compound  case  functional  Cu–N(ring) Wiberg bond index
[Cu(C6H4N3)2]⁻ anion in water  linear, singlet, ligand bound by 2 ring N; ligand, in any protonation state: benzotriazole  ωB97M-V/SMD//B3LYP-D4 with no outer waters  0.29